formula; space group; method; result
La2CuGaSe5; Cmc21; r²SCAN+rVV10; formation energy per atom -1.51 eV per atom
Rb2CaMnI6; R-3, No. 148; r²SCAN+U+rVV10; "convex hull distance ΔE_hull 39 meV atom⁻¹; density ρ 4.20 g/cm3; formation energy per atom including spin-orbit coupling -1.453 eV per atom"